Calculated properties

gas-phase ligand exchange Ir(acac)(CO)2 + AlCl3 → IrCl(CO)2 + Al(acac)Cl2, acac: acetylacetonate by r²SCAN-D4//ωB97X-D3(BJ) (remark: not checked against measurements) => enthalpy of the singlet transition state for step 1 of 2 relative to the separated reactants at 298 K -80.0 kJ/mol
protolytic cleavage of a ligand from PtCl2(CO)2 by CH3CH(CH3)OH yielding Pt(CH3CH(CH3)O)Cl(CO)2 and HCl in the gas phase by r²SCAN-D4//ωB97X-D3(BJ) (remark: the same calculation in ωB97M-V missed its lab check on activation energies) => enthalpy of the singlet transition state for step 2 of 2 relative to the separated reactants at 298 K 73.9 kJ/mol
reaction PtCl2(CO)2(g) + SiH2Cl2(g) → Pt(SiHCl2)Cl(CO)2(g) + HCl(g) by ωB97M-V//ωB97X-D3(BJ) (remark: not checked against measurements; a lower saddle may exist) => enthalpy of the singlet transition state for step 2 of 2 relative to the separated reactants at 298 K 96.1 kJ/mol
formation of RhOCl(CO)2 and N2 from RhCl(CO)2 and N2O by gas-phase O-atom transfer by PW6B95-D3(BJ)//ωB97X-D3(BJ) (remark: the same calculation in ωB97M-V missed its lab check on activation energies; part of the path wasn't followed, so the barrier may be higher) => transition-state enthalpy at 298 K (relative to the separated reactants, triplet path) 179.6 kJ/mol
Rh(CH2CHCH2)(CO)2 + H2 → RhH2(CH2CHCH2)(CO)2 (gas phase, oxidative addition) by CCSD(T)//ωB97X-D3(BJ) (remark: the same calculation in ωB97M-V missed its lab check on activation energies; its basis overbinds saddles with such heavy atoms, so the barrier is probably too low) => enthalpy of the singlet transition state for step 2 of 2 relative to the separated reactants at 298 K 42.3 kJ/mol
MoCl4 + H2 → MoH2Cl4 (gas phase, oxidative addition) by PW6B95-D3(BJ)//ωB97X-D3(BJ) (remark: the same calculation in ωB97M-V missed its lab check on activation energies; part of the path wasn't followed, so the barrier may be higher) => enthalpy of the singlet transition state relative to the separated reactants at 298 K 200.6 kJ/mol
Ru(CH2CHCHCH2)(CO)2 + SiH2Cl2 → RuH(CH2CHCHCH2)(SiHCl2)(CO)2 (gas phase, oxidative addition) by PW6B95-D3(BJ)//ωB97X-D3(BJ) (remark: the same calculation in ωB97M-V missed its lab check on activation energies; a far lower saddle may exist) => enthalpy of the singlet transition state for step 2 of 2 relative to the separated reactants at 298 K 21.8 kJ/mol
gas-phase metathesis [Co(acac)2] + AlH3 → [CoH(acac)] + AlH2(acac), acac: acetylacetonate by PW6B95-D3(BJ)//ωB97X-D3(BJ) (remark: not checked against measurements; one step's saddle wasn't found in DFT) => transition-state enthalpy at 298 K (relative to the separated reactants, quartet path, step 2 of 2) -122.9 kJ/mol
gas-phase ligand exchange Rh(CH2CHCHCH2)Cp + AlH3 → RhH(CH2CHCHCH2) + AlH2Cp by PW6B95-D3(BJ)//ωB97X-D3(BJ) (remark: not checked against measurements; one step's saddle wasn't found in DFT) => enthalpy of the singlet transition state for step 1 of 2 relative to the separated reactants at 298 K 10.3 kJ/mol
the gas-phase ligand exchange NbCl5 + AlH3 → NbHCl4 + AlH2Cl by ωB97M-V//ωB97X-D3(BJ) (remark: not checked against measurements) => enthalpy of the singlet transition state for step 2 of 2 relative to the separated reactants at 298 K -106.5 kJ/mol
the gas-phase oxygen transfer CuCl + N2O → CuOCl + N2 by PW6B95-D3(BJ)//ωB97X-D3(BJ) (remark: the same calculation in ωB97M-V missed its lab check on activation energies) => enthalpy change from the isolated reactants to the transition state of step 2 of 2 on the S = 1 surface at 298 K 147.1 kJ/mol
gas-phase reaction HN(CH3)2 + Si(OH)3(Si(OH)3) → SiH(OH)3 + Si(OH)3(N(CH3)2), second reactant: a molecular model of an oxygen vacancy, which is an Si-Si bond; surface modeled: silica by ωB97M-V//ωB97X-D3(BJ) (remark: not checked against measurements) => enthalpy of the singlet transition state for step 2 of 2 relative to the separated reactants at 298 K 12.2 kJ/mol
gas-phase ligand exchange between RuCl2(CO)3 and BH3 to form RuHCl(CO)3 and BH2Cl by PBE0-D3(BJ)//ωB97X-D3(BJ) (remark: not checked against measurements) => enthalpy of the singlet transition state for step 2 of 2 relative to the separated reactants at 298 K -101.8 kJ/mol
the gas-phase ligand exchange BBr3 + AlCl3 → BBr2Cl + AlBrCl2 by PW6B95-D3(BJ)//ωB97X-D3(BJ) (remark: not checked against measurements) => enthalpy of the singlet transition state for step 1 of 2 relative to the separated reactants at 298 K -27.3 kJ/mol
the gas-phase reaction Hf(CH3O)(MeCp)2(CH3) + cyclo[OSiH2OSiH2] → Hf(OSiH2OSiH2OCH3)(MeCp)2(CH3), second reactant: a molecular model of a siloxane ring of two Si; surface modeled: silica by ωB97M-V//ωB97X-D3(BJ) (remark: not checked against measurements) => enthalpy of the singlet transition state for step 2 of 2 relative to the separated reactants at 298 K -99.6 kJ/mol
gas-phase ligand exchange between NbCl5 and Al(CH3)3 to form Nb(CH3)Cl4 and Al(CH3)2Cl by PBE0-D3(BJ)//ωB97X-D3(BJ) (remark: not checked against measurements) => enthalpy of the singlet transition state for step 2 of 2 relative to the separated reactants at 298 K -62.0 kJ/mol